First-principles data

formula & space group & system & method & remark & result \\
\hline
ZrRhAs & Pnma & (010) surface, 3.9 Å film & hybrid DFT (HSE06) & doubtful: it includes the strain energy of another functional's geometry & E$_{surf}$ 1.89 J m⁻² \\
Zr$_4$AuGa intermetallic & P4/mcc & neutral zirconium on the gold site (Zr$_\text{Au}$), 24-atom cell, from the pure elements & DFT (PBEsol) & - & formation enthalpy 1.56 eV \\
As2OS2 & P1 & neutral As interstitial, 30-atom cell, from the pure elements & SevenNet-l3i5+D3(BJ) (machine-learned potential) & - & formation enthalpy 1.22 eV \\
L12 Pd$_3$Sn & - & gold-on-tin substitution (Au$_\text{Sn}$), 12.5% Au & DFT (PBEsol) & doubtful & M$_{tot}$ per cell 0.206 μ_B; max. atomic spin moment m$_s$ 0.009 μ_B \\
ZrTi$_4$Ir intermetallic & C2/m & (100) surface, 16.1 Å film & PET-OMat-S (machine-learned potential) & - & E$_{surf}$ 2.07 J m⁻² \\
Ag$_4$Al$_3$ intermetallic & Immm & (100) surface, 4.6 Å film & DFT-LDA & doubtful: it includes the strain energy of another functional's geometry & E$_{surf}$ 1.32 J m⁻² \\
CsAlCl4 & Pnma & - & HISS & - & calculated lowest direct bandgap 7.564 eV \\
AgBC$_4$N$_4$ & P$\bar{4}$3m & zirconium-on-silver substitution (Zr$_\text{Ag}$), 1 in 4 & DFT (r2SCAN) & - & a-axis length 5.716 angstrom; mean distance between the dopant and its 4 nearest neighbours 2.127 angstrom; lattice volume change on a per-atom basis -1.421 % \\
As$_6$Ga$_4$In$_3$P & Cm & silicon-on-gallium substitution (Si$_\text{Ga}$) (site 3 of 4), 1 in 12 & PET-MAD-S 1.6 (machine-learned potential) & - & energy of substitution 0.96 eV \\
Fe$_3$Pd$_{13}$ intermetallic & Amm2 & silver-on-palladium substitution (Ag$_\text{Pd}$) (site 3 of 7), 1 in 26 & DFT (r2SCAN) & - & N(E) within ~0.4 eV of E$_F$ 0.716 states/eV per atom; spin polarisation near the Fermi level -48.39 %; max. atomic spin moment m$_s$ 3.581 μ_B \\
Al$_5$As$_3$GaSb$_3$ & P3m1 & phosphorus-on-arsenic substitution (P$_\text{As}$) (next to 1 Al and 3 Ga), 1 in 12 & hybrid DFT (HSE06) & - & energy of substitution 0.07 eV \\
LaRhGa intermetallic & P4/nmm & (100) surface, 10.7 Å film & DFT-LDA & doubtful: it includes the strain energy of another functional's geometry & E$_{surf}$ 1.22 J m⁻² \\
zirconium tantalum tungsten carbide Zr$_3$Ta$_2$WC$_6$ & P1 & - & WC & - & N(E) within ~0.4 eV of E$_F$ 0.307 states/eV per atom \\
KBH4 & P42/nmc & (001) surface, 6.5 Å film & DFT-LDA & - & electron affinity χ 1.21 eV \\
3R-CuInO$_2$ & - & niobium-on-indium substitution (Nb$_\text{In}$), 1 in 7 & AM05 & - & calculated widest band gap in the vicinity of the Fermi level 0.267 eV; calculated ε(lowest unoccupied) − ε(highest occupied) 0.079 eV \\
hafnium zirconium titanium selenide Hf$_2$ZrTiSe$_8$ & P3m1 & neutral interstitial fluorine atom (F$_\text{i}$), 36-atom cell, from the pure elements & HSE06+D3(BJ) & doubtful: it includes the strain energy of another functional's geometry & formation enthalpy -1.35 eV \\